First-principles data

Q: What does PET-MAD-S 1.6 (machine-learned potential) give for HfZrPd4In2 [P-6m2, No. 187]?
A: The G_Hill is 44.37 GPa, the E_Hill is 120.2 GPa, the single-crystal elastic constant C11 is 215.5 GPa, the single-crystal elastic constant C12 is 114.2 GPa, the single-crystal elastic constant C13 is 87.60 GPa and the single-crystal elastic constant C33 is 231.6 GPa.

Task: estimate the MACE-MPA-0 (machine-learned potential) result for NiPd7Cu2Ag2 [P1, No. 1].
Answer: G_Hill 42.47 GPa, E_Hill 115.2 GPa, highest Γ-point phonon frequency of the simulation cell 198.2 cm⁻¹, E_mix (ref. Pd4CuAg and Ni4CuAg, both C2/m) 1.240 meV per atom, Poisson's ratio ν_H in the Hill approximation 0.356 and longitudinal wave speed c_L in a polycrystal 4.244 km/s

Task: estimate the HSE06 hybrid DFT result for Nb4CoIr3Pb4 [P-43m].
Answer: G_Hill 65.50 GPa, E_Hill 174.6 GPa, E_mix (ref. NbIrPb and NbCoPb, both F-43m) 8.437 meV per atom, Poisson's ratio ν_H in the Hill approximation 0.333, longitudinal wave speed c_L in a polycrystal 4.517 km/s and transverse sound velocity v_t of the polycrystalline aggregate 2.261 km/s

Q: What does r2SCAN meta-GGA give for BaPdSeS [P21/m, No. 11]?
A: The G_Hill is 16.23 GPa, the E_Hill is 42.93 GPa, the E_mix (ref. BaPdS2 and BaPdSe2, both Cmcm) is 4.329 meV per atom, the Poisson's ratio ν_H in the Hill approximation is 0.323, the longitudinal wave speed c_L in a polycrystal is 3.384 km/s and the transverse sound velocity v_t of the polycrystalline aggregate is 1.732 km/s.

Q: What does Stillinger-Weber (force field) give for Cd2ZnSeTe2 [Cmc21, No. 36]?
A: The G_Hill is 25.00 GPa, the E_Hill is 64.85 GPa, the Poisson's ratio ν_H in the Hill approximation is 0.297, the longitudinal wave speed c_L in a polycrystal is 3.866 km/s, the transverse sound velocity v_t of the polycrystalline aggregate is 2.078 km/s and the Debye temperature from elastic wave velocities is 222.7 K.

Q: What does DFT (PBEsol) give for sodium copper trifluoride [Pnma, No. 62] (remark: doubtful: it relaxed to a cell whose proportions differ from the given one's by over 8%)?
A: The G_Hill is 27.63 GPa, the E_Hill is 73.89 GPa, the maximum local spin moment is 0.740 μ_B, the Poisson's ratio ν_H in the Hill approximation is 0.337, the longitudinal wave speed c_L in a polycrystal is 5.206 km/s and the transverse sound velocity v_t of the polycrystalline aggregate is 2.579 km/s.

Q: What does PET-OMAD-S (machine-learned potential) give for Rb2MgI4 [I4/mmm, No. 139]?
A: The G_Hill is 5.20 GPa, the E_Hill is 13.80 GPa, the single-crystal elastic constant C11 is 26.13 GPa, the single-crystal elastic constant C12 is 4.13 GPa, the single-crystal elastic constant C13 is 8.39 GPa and the single-crystal elastic constant C33 is 26.41 GPa.

Task: estimate the DFT (PBEsol) result for Pb3SSe2 [C2/c].
Answer: G_Hill 30.69 GPa, E_Hill 77.69 GPa, Poisson's ratio ν_H in the Hill approximation 0.266, longitudinal wave speed c_L in a polycrystal 3.433 km/s and transverse sound velocity v_t of the polycrystalline aggregate 1.939 km/s

Q: What does PET-OMat-S (machine-learned potential) give for Cu7GaAl4 [P-1]?
A: The G_Hill is 49.84 GPa, the E_Hill is 130.7 GPa, the Poisson's ratio ν_H in the Hill approximation is 0.311, the longitudinal wave speed c_L in a polycrystal is 5.253 km/s, the transverse sound velocity v_t of the polycrystalline aggregate is 2.751 km/s and the Debye temperature from elastic wave velocities is 388.8 K.

Task: estimate the MACE-MPA-0 (machine-learned potential) result for Pd2AgSn4 [R-3m, No. 166].
Answer: G_Hill 18.89 GPa, E_Hill 51.71 GPa, single-crystal elastic constant C11 85.69 GPa, single-crystal elastic constant C12 56.55 GPa, single-crystal elastic constant C13 48.91 GPa and single-crystal elastic constant C33 111.0 GPa

Q: What does PET-OMat-S (machine-learned potential) give for CuSn2 [Fm-3m, No. 225]?
A: The G_Hill is 16.26 GPa, the E_Hill is 45.06 GPa, the single-crystal elastic constant C11 is 104.3 GPa, the single-crystal elastic constant C12 is 46.29 GPa, the single-crystal elastic constant C44 is 10.81 GPa and the Poisson's ratio ν_H in the Hill approximation is 0.386.

Task: estimate the SevenNet-l3i5 (machine-learned potential) result for V3CrMoAl [I4/mmm].
Answer: G_Hill 53.11 GPa, E_Hill 146.9 GPa, highest Γ-point phonon frequency of the simulation cell 340.1 cm⁻¹, E_mix (ref. V3Cr2Al and V3Mo2Al, both P4/mmm) 15.94 meV per atom, Poisson's ratio ν_H in the Hill approximation 0.383 and longitudinal wave speed c_L in a polycrystal 6.544 km/s

Task: estimate the MACE-MPA-0 (machine-learned potential) result for Ir2Co2PbGeO12 [P31m, No. 157].
Answer: G_Hill 33.25 GPa, E_Hill 88.38 GPa, highest Γ-point phonon frequency of the simulation cell 583.1 cm⁻¹, E_mix (ref. IrCoPbO6 and IrCoGeO6, both P-31m) -11.49 meV per atom, Poisson's ratio ν_H in the Hill approximation 0.329 and longitudinal wave speed c_L in a polycrystal 4.040 km/s

Task: estimate the PET-OMat-S (machine-learned potential) result for Be4Si4SbNAs6 [P1, No. 1].
Answer: G_Hill 53.56 GPa, E_Hill 130.4 GPa, highest Γ-point phonon frequency of the simulation cell 617.7 cm⁻¹, E_mix (ref. Be2Si2NAs3 and Be2Si2SbAs3, both C2) 66.56 meV per atom, Poisson's ratio ν_H in the Hill approximation 0.218 and longitudinal wave speed c_L in a polycrystal 5.973 km/s

Q: What does SevenNet-0 (machine-learned potential) give for Fe6BSiGe [P-6]?
A: The G_Hill is 61.39 GPa, the E_Hill is 164.4 GPa, the highest Γ-point phonon frequency of the simulation cell is 549.4 cm⁻¹, the Poisson's ratio ν_H in the Hill approximation is 0.339, the longitudinal wave speed c_L in a polycrystal is 5.773 km/s and the transverse sound velocity v_t of the polycrystalline aggregate is 2.849 km/s.

Q: What does PET-OMAD-S+D3(BJ) (machine-learned potential) give for bismuth bromide [R-3, No. 148]?
A: The G_Hill is 7.02 GPa, the E_Hill is 18.01 GPa, the single-crystal elastic constant C11 is 24.78 GPa, the single-crystal elastic constant C12 is 10.79 GPa, the single-crystal elastic constant C13 is 7.82 GPa and the single-crystal elastic constant C33 is 22.18 GPa.

Task: estimate the r2SCAN meta-GGA result for lutetium pyrogermanate [C2/m, No. 12].
Answer: G_Hill 53.00 GPa, E_Hill 140.8 GPa, Poisson's ratio ν_H in the Hill approximation 0.328, longitudinal wave speed c_L in a polycrystal 5.561 km/s, transverse sound velocity v_t of the polycrystalline aggregate 2.811 km/s and Debye temperature from elastic wave velocities 392.4 K

Q: What does MACE-MPA-0 (machine-learned potential) give for Cu12InGaSn2 [P-6m2, No. 187]?
A: The G_Hill is 38.41 GPa, the E_Hill is 103.4 GPa, the single-crystal elastic constant C11 is 159.7 GPa, the single-crystal elastic constant C12 is 88.50 GPa, the single-crystal elastic constant C13 is 84.85 GPa and the single-crystal elastic constant C33 is 176.5 GPa.

Task: estimate the PET-OMat-S (machine-learned potential) result for Ba3Sc2Bi4 [C2/m, No. 12].
Answer: G_Hill 11.47 GPa, E_Hill 29.23 GPa, Poisson's ratio ν_H in the Hill approximation 0.274, longitudinal wave speed c_L in a polycrystal 2.452 km/s, transverse sound velocity v_t of the polycrystalline aggregate 1.368 km/s and Debye temperature from elastic wave velocities 132.3 K

Q: What does r2SCAN meta-GGA give for Cs2InBr3Cl2 [Cm, No. 8]?
A: The G_Hill is 4.13 GPa, the E_Hill is 10.89 GPa, the E_mix (ref. Cs2InCl5 and Cs2InBr5, both I4mm) is 2.504 meV per atom, the Poisson's ratio ν_H in the Hill approximation is 0.319, the longitudinal wave speed c_L in a polycrystal is 2.074 km/s and the transverse sound velocity v_t of the polycrystalline aggregate is 1.069 km/s.

Q: What does MACE-MPA-0 (machine-learned potential) give for Yb2Co3NiSi4 [C222]?
A: The G_Hill is 64.25 GPa, the E_Hill is 162.4 GPa, the highest Γ-point phonon frequency of the simulation cell is 370.7 cm⁻¹, the E_mix (ref. YbNi2Si2 and YbCo2Si2, both I4/mmm) is -1.480 meV per atom, the Poisson's ratio ν_H in the Hill approximation is 0.264 and the longitudinal wave speed c_L in a polycrystal is 5.088 km/s.

Q: What does PET-MAD-S 1.6 (machine-learned potential) give for TaNbMo2 [P4/mmm, No. 123]?
A: The G_Hill is 71.16 GPa, the E_Hill is 186.8 GPa, the single-crystal elastic constant C11 is 291.7 GPa, the single-crystal elastic constant C12 is 103.4 GPa, the single-crystal elastic constant C13 is 104.4 GPa and the single-crystal elastic constant C33 is 288.8 GPa.

Q: What does PET-OMat-S (machine-learned potential) give for ZrMoWO8 [Cm, No. 8]?
A: The G_Hill is 20.30 GPa, the E_Hill is 50.89 GPa, the highest Γ-point phonon frequency of the simulation cell is 973.7 cm⁻¹, the Poisson's ratio ν_H in the Hill approximation is 0.253, the longitudinal wave speed c_L in a polycrystal is 3.808 km/s and the transverse sound velocity v_t of the polycrystalline aggregate is 2.189 km/s.

Task: estimate the MACE-MPA-0 (machine-learned potential) result for Al2NP [R3m, No. 160].
Answer: G_Hill 53.12 GPa, E_Hill 137.8 GPa, single-crystal elastic constant C11 174.6 GPa, single-crystal elastic constant C12 76.65 GPa, single-crystal elastic constant C13 67.10 GPa and single-crystal elastic constant C33 262.1 GPa